At the PET-OMAD-S (machine-learned potential) level, ordered AlP0.8Sb0.2 [I-4, no. 82] (biaxially strained by -4.5% in the (001) plane) shows a cell volume per atom of 21 Å³/atom. At the r2SCAN+rVV10 level, SSe3SnW [P3m1, no. 156] shows a cell volume per atom of 22 Å³/atom. At the MACE-MPA-0+D3(BJ) (machine-learned potential) level, ordered Mg0.5Cd0.25Zn0.25O [P4mm, no. 99] shows a cell volume per atom of 11 Å³/atom. According to r2SCAN+D3(BJ)-ATM, AgLiNb2Pd2 [Amm2, no. 38] has a cell volume per atom of 16 Å³/atom.